Simulation summary

amorphous phase of InGaZnO4 (270 K/ps quench), 24 Ga atoms, non-defective cell, melt-quench realization 2 | r²SCAN (remark: such values missed their lab check; a learned potential made the glass) | mean size of the quadrupole coupling C_Q of ⁷¹Ga (over all): 16.2 MHz | mean size of the quadrupole coupling C_Q of ⁷¹Ga (over the 21 bonded to 4 O): 16.1 MHz | mean size of the quadrupole coupling C_Q of ⁷¹Ga (over the 3 bonded to 5 O): 17.2 MHz